| Compound | Space group | Case | Theory | Remark | Result |
|---|---|---|---|---|---|
| Ag2CuTaTe4 | P-42m | zinc atom occupying a copper lattice site (Zn_Cu), 1 of 4 replaced | MACE-MPA-0 (machine-learned potential) | - | substitution energy E_sub -0.20 eV |
| α-Sn | Fd-3m | Mo substituting for Sn, 1 in 32 | r2SCAN | doubtful: the average over energy may be far from the value at the Fermi level itself, and can even change the other way | D(E) averaged from about 0.4 eV below to about 0.4 eV above EF 0.097 states/eV per atom; spin polarization P close to the Fermi level 32.55 % |
| Ti6CoSe2 | P-62m | (10-10) surface plane, 11.9 Å thick | PBEsol | - | D(E) averaged from about 0.2 eV below to about 0.2 eV above EF 0.928 states/eV per atom; spin polarization P close to the Fermi level 4.69 %; maximum site-projected spin moment 0.447 μB |
| Sr2IrNi | R3m | neutral Sr interstitial, 28-atom cell | r2SCAN | - | D(E) averaged from about 0.4 eV below to about 0.4 eV above EF 1.016 states/eV per atom |